Computed values

According to r2SCAN, La₂GdMg₃Pt₂Au (space group Amm2, no. 38) has a calculated electronic band gap E_g with SOC included of 0.00 eV.
According to r²SCAN+rVV10, C₁₂H₁₁ClN₄O₄ (space group P1̄, no. 2) has a nearest-neighbour spacing d(C–C) of 1.38 angstrom and a NN C–Cl separation of 1.73 angstrom.
At the r2SCAN level, Ni₃Ir (space group Pnma, no. 62) shows a Ni 3d projected DOS at the Fermi level (states/eV per Ni atom) of 0.94 and an Ir 5d projected DOS at the Fermi level (states/eV per Ir atom) of 0.78.
According to r2SCAN, YCuAuSi2 (space group I-4m2) has a stiffness coefficient c11 of 205 GPa, a stiffness coefficient c12 of 64.9 GPa, a stiffness coefficient c13 of 94.9 GPa, a stiffness coefficient c33 of 230 GPa, a stiffness coefficient c44 of 82.9 GPa and a stiffness coefficient c66 of 48.7 GPa.
According to HSE06, K2Na4Ge2O7 (space group P21) has a calculated direct band gap of 4.92 eV and a calculated electronic band gap E_g with SOC included of 4.87 eV.
At the r2SCAN level, BaTi(PO₄)₂ (space group P3̄m1, no. 164) shows a stiffness coefficient c11 of 187 GPa, a stiffness coefficient c12 of 119 GPa, a stiffness coefficient c13 of 33.0 GPa, a stiffness coefficient c33 of 82.9 GPa, a stiffness coefficient c44 of 42.0 GPa and a stiffness coefficient c14 of -3.5 GPa.
At the r2SCAN level, Y2MnGe2 (space group C2/m) shows a volume of 21 Å³/atom.
According to r2SCAN, SrY3(BO3)4 (space group R32) has a saturation magnetization of 0.045 T and a spin polarisation P(E_F) of -100 %.
According to HSE06, ordered Na₁.₅Li₀.₅TiO₃ (space group C2/m, no. 12) has a calculated direct band gap of 4.95 eV and a calculated electronic band gap E_g with SOC included of 4.83 eV.
At the r2SCAN level, Ca₃ZnGa₂ (space group P4/mmm, no. 123) shows an unscreened plasma frequency of 5.93 eV, an rms Fermi velocity ⟨v_F²⟩^(1/2) of 8.16 ×10⁵ m/s, a λ × ρ_0 of 11.9 ×10⁻¹⁶ Ω m², a plasma frequency along the direction where it is lowest of 5.91 eV, a maximum Drude plasma frequency of 5.96 eV and a ρλ along the most favorable axis of 11.9 ×10⁻¹⁶ Ω m².
At the r2SCAN level, YSi₃ (space group Cmcm, no. 63) shows a volume of 19 Å³/atom.
According to r²SCAN+rVV10, AuGe₂Se₂ (space group C2/m, no. 12) (remark: elastically unstable) has a density of 7.28 g/cm³.
According to r²SCAN+rVV10, Rb₂KInBr₄ (space group P2/m, no. 10) has a volume of 38 Å³/atom.
According to r²SCAN+rVV10, K3Ce3MnS8 (space group R-3m) has a V_zz at the K nucleus of -1.80 ×10²¹ V/m², an EFG asymmetry parameter η at the K site of 0.33, a K quadrupolar coupling magnitude of 2.63 MHz, a highest pure quadrupole resonance frequency of potassium of 1.34 MHz, a V_zz at the Mn nucleus of 1.26 ×10²¹ V/m² and an EFG asymmetry parameter η at the Mn site of 0.01.
At the r²SCAN+U level, TlNi₂IrO₆ (space group R3, no. 146) shows a net magnetization of 0.2 μ_B/atom.
At the r²SCAN+rVV10 shifted to the HSE06 gap level, Cd₂TcBr₈ (space group C2/m, no. 12) shows a calculated absorption threshold measured from the band-gap energy of 0.09 eV, a lowest photon energy with direct absorption coefficient α_dir ≥ 10 μm⁻¹ of 2.74 eV, a direct optical absorption coefficient α at λ = 589 nm of 0.00 per μm and an ideal solar conversion efficiency of a 0.5 micron thick PV cell without phonon-assisted absorption of 12.0 %.
According to r2SCAN, Nb₂VS₄ (space group C2/m, no. 12) has a DOS(E_F) of 0.25 per eV per atom.
According to r2SCAN, RbK₂PrV₂O₈ (space group P3̄m1, no. 164) has a conduction-band effective mass parallel to the ab plane of 1.2 m0 and a conduction-band effective mass along c of 3.5 m0.
At the r2SCAN level, KGa(CO3)2 (space group R-3) shows a m_e* (DOS) of 1.2 m0, an effective density of states in the conduction band at room temperature of 3.3e+19 cm^-3, a spacing of the two lowest CBs of 1.16 eV, an effective mass (holes) of 7.1 m0, a m_h* (DOS) of 19 m0 and a valence band effective density of states N_v at room temperature of 2e+21 cm^-3.
At the r²SCAN+rVV10 level, C14H14BrN (space group P-1) shows a Br quadrupolar coupling magnitude of 545 MHz and a highest pure quadrupole resonance frequency of bromine of 273 MHz.
According to r²SCAN shifted to the HSE06 gap, K4SrSi3O9 (space group Ama2) has a long-wavelength refractive index of 1.58, an optical dielectric constant of 2.50, a n at 589 nm of 1.59, a Δn (long-wavelength limit) of 0.005, an optical anisotropy Δn (589 nm) of 0.005 and a V-number of 68.
At the r2SCAN level, Ca₃Ag₈ (space group C2/m, no. 12) shows an ε_2 at 0.5 eV excluding the intraband (Drude) term of 84, an ε_2 at 0.75 eV excluding the intraband (Drude) term of 55, an ε_2 at 1 eV excluding the intraband (Drude) term of 30, an ε_2 at 1.25 eV excluding the intraband (Drude) term of 16, an ε_2 at 1.5 eV excluding the intraband (Drude) term of 11 and an ε_2 at 2 eV excluding the intraband (Drude) term of 8.3.
According to r²SCAN+rVV10, Na3Ca2PaTe6 (space group C2/m) has a m_e* (DOS) of 24 m0, an effective density of states in the conduction band at room temperature of 2.9e+21 cm^-3, a spacing of the two lowest CBs of 0.11 eV, an effective mass (holes) of 1.5 m0, a m_h* (DOS) of 4.0 m0 and a valence band effective density of states N_v at room temperature of 2e+20 cm^-3.
At the r2SCAN level, Nb₆FeAl₂ (space group P6̄2m, no. 189) shows a magnetic moment at the Fe site of 0.93 μ_B.